[PET-MAD-S 1.6 (machine-learned potential)] PbSi5N8 (space group I-4) (remark: without LO-TO splitting): highest Γ-point phonon frequency = 1031 1/cm
[PBEsol] Ti2HfSr3O9 (space group P-3m1, #164): CBM effective mass = 0.59 m_0